Calculated properties

- cluster of 4 Mn atoms on a MoS2 monolayer, best structure from the search, no reaction with the substrate: rev-vdW-DF2 (remark: the same calculation in r2SCAN+rVV10 missed its lab check; rests on an intact structure that is metastable against reacting with the surface; its magnetic state differs between methods) cluster binding energy per atom vs. separated adatoms on the surface (positive = bound) 1.05 eV, E_(N−1) + E_1 − E_N (adsorbed clusters and isolated adatom) 1.69 eV, per-atom atomization energy of the supported cluster, to free atoms and the bare surface 2.03 eV, fragmentation energy into adsorbed clusters of 2 and 2 atoms 2.08 eV
- amorphous InZnO_x (In/Zn = 1/3), O atom (neighbours Zn at 1.89 Å (which has 4 O), Zn at 1.93 Å (4 O), Zn at 1.95 Å (4 O), Zn at 1.96 Å (4 O)), sample 4, generated by quenching, no defect introduced, smeared by 1 eV, energy axis anchored to the peak position measured for ZnO: r2SCAN with a full core hole (remark: not checked against measurements; a learned potential made the glass) O K-edge XAS peak cross-section (1st of 3 peaks) 1.01 Mb, σ_abs at O K-edge peak 2 of 3 0.94 Mb, σ_peak (O K-edge XAS, peak 3 of 3) 0.47 Mb
- near-interface V_O, monoclinic HfO2(001) on amorphous SiO2, site in the amorphous SiO2 film, 1.9 Å off interface 2, CN = 2 (Si): r2SCAN (remark: one site in one model; shallow levels aren't counted; a nearby site is lower; a lower state of another sort isn't counted) thermodynamically stable charge state at E_F = E_VBM of monoclinic HfO2 2 e, thermodynamically stable charge q with E_F at E_C of monoclinic HfO2 0.00 e
- cubic yttrium(III) oxide, N-for-O substitution complexed with an Y vacancy, minimum-energy configuration at every charge state: HSE06 (remark: not checked against measurements) ε(+/2+) − E_v 2.19 eV, pressure derivative of the (+2/+1) level position above the valence-band maximum -22 meV/GPa, linear pressure coefficient of E_CBM − ε(+2/+1) 51 meV/GPa